{"formula": "W", "sg": "Im-3m", "case": "randomly placed Ag atoms on W sites, 3.0 per 100 lattice sites, atoms at rest, averaged over directions", "xc": "LDA + Kubo-Greenwood on PBEsol geometries", "remark": "spin-orbit coupling, which is left out, would probably raise it", "residual resistivity ρ_0 [uOhm cm]": 23.6, "residual electrical resistivity normalized by defect concentration [μΩ cm per % of sites]": 7.9}
{"formula": "amorphous Ru48Mo12N40", "case": "melt-quenched, atoms at rest", "xc": "r2SCAN + Kubo-Greenwood on PBEsol geometries", "remark": "this method missed its lab check on glasses; some light atoms bonded to each other; not fully relaxed; a learned potential made the glass", "residual resistivity [uOhm cm]": 191}
{"formula": "Ru₄₈W₁₂C₄₀ in amorphous form", "case": "liquid-quenched, without atomic vibrations", "xc": "r2SCAN + Kubo-Greenwood on PBEsol geometries", "remark": "this method missed its lab check on glasses; some light atoms bonded to each other; a learned potential made the glass", "residual resistivity [uOhm cm]": 168}
{"formula": "tantalum", "sg": "Im-3m, cubic", "case": "randomly distributed substitutional Rh on Ta sites, concentration of 3.0 per 100 host sites, no thermal vibrations, isotropic average", "xc": "r2SCAN + Kubo-Greenwood on PBEsol geometries", "residual resistivity ρ_0 [uOhm cm]": 6.8, "residual electrical resistivity normalized by defect concentration [μΩ cm per % of sites]": 2.3}
{"formula": "Co", "sg": "P63/mmc", "case": "randomly placed interstitial N atoms, 12.0 per 100 lattice sites, begun with parallel moments, atoms at rest, averaged over directions, two spin channels in parallel", "xc": "LDA + Kubo-Greenwood on PBEsol geometries", "remark": "not checked against measurements; spin mixing could raise it; functionals differ widely on it", "residual resistivity ρ_0 [uOhm cm]": 69.0, "residual electrical resistivity normalized by defect concentration [μΩ cm per % of sites]": 5.8}
{"formula": "dicobalt silicide", "sg": "Pnma, orthorhombic", "case": "O atoms randomly occupying interstitial sites, concentration of 6.2 per 100 lattice sites, magnetic moments initialized parallel, no lattice vibrations, isotropic average, spin-up and spin-down channels conducting in parallel", "xc": "LDA + Kubo-Greenwood on PBEsol geometries", "remark": "not checked against measurements; may be somewhat high, as the method gives the perfect crystal a resistivity too; spin mixing could raise it; unreliable and perhaps mostly an artifact, as the method gives even the perfect crystal a sizable resistivity; the host has few or slow carriers, so it may be off severalfold; any ferromagnetism of this host is weak, and may not be real", "residual resistivity ρ_0 [uOhm cm]": 153, "residual electrical resistivity normalized by defect concentration [μΩ cm per % of sites]": 24}
{"formula": "zirconium nitride", "sg": "Fm-3m, cubic", "case": "randomly distributed substitutional Cu on Zr sites, Zr-site fraction 6%, overall site fraction 2.9/100, no phonons, direction-averaged", "xc": "LDA + Kubo-Greenwood on PBEsol geometries", "residual resistivity ρ_0 [uOhm cm]": 15.0, "residual electrical resistivity normalized by defect concentration [μΩ cm per % of sites]": 5.2}
{"formula": "NiAl", "sg": "Pm-3m", "case": "randomly placed V atoms on Al sites, 2.8 per 100 lattice sites, or 6% of the Al sites, begun with parallel moments, atoms at rest, averaged over directions, two spin channels in parallel", "xc": "r2SCAN + Kubo-Greenwood on PBEsol geometries", "remark": "spin mixing could raise it; this functional tends to overestimate metals' moments", "residual resistivity ρ_0 [uOhm cm]": 33.3, "residual electrical resistivity normalized by defect concentration [μΩ cm per % of sites]": 12}
{"formula": "Mo", "sg": "Im-3m", "case": "randomly placed Ta atoms on Mo sites, 25.0 per 100 lattice sites, atoms at rest, averaged over directions", "xc": "LDA + Kubo-Greenwood on PBEsol geometries", "remark": "the extrapolation to zero broadening is over 20% unsure; spin-orbit coupling, which is left out, would probably raise it", "residual resistivity ρ_0 [uOhm cm]": 6.1, "residual electrical resistivity normalized by defect concentration [μΩ cm per % of sites]": 0.24}
{"formula": "aluminum", "sg": "Fm-3m, cubic", "case": "randomly distributed substitutional Re on Al sites, concentration of 2.9 per 100 host sites, no thermal vibrations, isotropic average", "xc": "PBEsol + Kubo-Greenwood", "residual resistivity ρ_0 [uOhm cm]": 19.4, "residual electrical resistivity normalized by defect concentration [μΩ cm per % of sites]": 6.7}
{"formula": "Ir", "sg": "Fm-3m", "case": "randomly placed Ta atoms on Ir sites, 2.9 per 100 lattice sites, atoms at rest, averaged over directions", "xc": "r2SCAN + Kubo-Greenwood on PBEsol geometries", "remark": "spin-orbit coupling, which is left out, would probably raise it", "residual resistivity ρ_0 [uOhm cm]": 8.2, "residual electrical resistivity normalized by defect concentration [μΩ cm per % of sites]": 2.8}
{"formula": "rhodium", "sg": "Fm-3m, cubic", "case": "randomly distributed substitutional Pt on Rh sites, concentration of 25.0 per 100 host sites, no thermal vibrations, isotropic average", "xc": "PBEsol + Kubo-Greenwood", "remark": "spin-orbit coupling, which is left out, would probably raise it", "residual resistivity ρ_0 [uOhm cm]": 3.9, "residual electrical resistivity normalized by defect concentration [μΩ cm per % of sites]": 0.16}
{"formula": "cobalt disilicide", "sg": "Fm-3m, cubic", "case": "randomly distributed substitutional F on Co sites, Co-site fraction 36%, overall site fraction 12.1/100, no phonons, direction-averaged", "xc": "PBEsol + Kubo-Greenwood", "remark": "the true value may be far higher, owing to localization; the lattice partly rebuilt itself on relaxing; a cell changed shape, which a film might not allow", "residual resistivity ρ_0 [uOhm cm]": 351, "residual electrical resistivity normalized by defect concentration [μΩ cm per % of sites]": 29}
{"formula": "NiSi", "sg": "Pnma", "case": "randomly placed Pd atoms on Ni sites, 3.1 per 100 lattice sites, or 6% of the Ni sites, atoms at rest, averaged over directions", "xc": "r2SCAN + Kubo-Greenwood on PBEsol geometries", "remark": "the extrapolation to zero broadening is over 20% unsure; may be somewhat high, as the method gives the perfect crystal a resistivity too", "residual resistivity ρ_0 [uOhm cm]": 4.0, "residual electrical resistivity normalized by defect concentration [μΩ cm per % of sites]": 1.3}
{"formula": "scandium trialuminide", "sg": "Pm-3m, cubic", "case": "randomly distributed substitutional Cu on Al sites, Al-site fraction 4%, overall site fraction 2.9/100, no phonons, direction-averaged", "xc": "LDA + Kubo-Greenwood on PBEsol geometries", "residual resistivity ρ_0 [uOhm cm]": 9.9, "residual electrical resistivity normalized by defect concentration [μΩ cm per % of sites]": 3.4}
{"formula": "CuAl2", "sg": "I4/mcm", "case": "randomly placed Si atoms on Al sites, 11.9 per 100 lattice sites, or 18% of the Al sites, atoms at rest, averaged over directions", "xc": "LDA + Kubo-Greenwood on PBEsol geometries", "residual resistivity ρ_0 [uOhm cm]": 12.2, "residual electrical resistivity normalized by defect concentration [μΩ cm per % of sites]": 1.0}
{"formula": "copper", "sg": "Fm-3m, cubic", "case": "randomly distributed substitutional W on Cu sites, concentration of 12.0 per 100 host sites, no thermal vibrations, isotropic average", "xc": "r2SCAN + Kubo-Greenwood on PBEsol geometries", "residual resistivity ρ_0 [uOhm cm]": 138, "residual electrical resistivity normalized by defect concentration [μΩ cm per % of sites]": 11}